{"formula": "Mn4NiGa5", "sg": "P4/mmm", "xc": "PBEsol", "total magnetic moment per atom [μ_B/atom]": 0.9}
{"formula": "TmZnIn", "sg": "P6₃/mmc", "xc": "HSE06", "total magnetic moment per atom [μ_B/atom]": 0.4}
{"formula": "C₁₄H₂₀MnN₂O₁₀", "sg": "P1̄", "xc": "HSE06+D3(BJ)", "total magnetic moment per atom [μ_B/atom]": 0.1}
{"formula": "NpB₂Ge", "sg": "R3̄m", "xc": "PBEsol", "total magnetic moment per atom [μ_B/atom]": 0.9}
{"formula": "MgHgMn₂Te₄", "sg": "R3m", "xc": "r²SCAN", "remark": "not the ground state", "total magnetic moment per atom [μ_B/atom]": 1.2}
{"formula": "NbAlCo", "sg": "P63/mmc", "case": "on the lattice of NbRuCo", "xc": "HSE12", "remark": "doubtful: the cells may be in different spin or electronic states, so their differences needn't come from the stated change", "total magnetic moment per atom [μ_B/atom]": 0.5}
{"formula": "W₂MnPtNi₂", "sg": "P4mm", "case": "-0.8% biaxial strain parallel to (100)", "xc": "r²SCAN", "total magnetic moment per atom [μ_B/atom]": 0.0}
{"formula": "TaMoCo₈Al₂", "sg": "P3m1", "xc": "HSE06", "total magnetic moment per atom [μ_B/atom]": 1.4}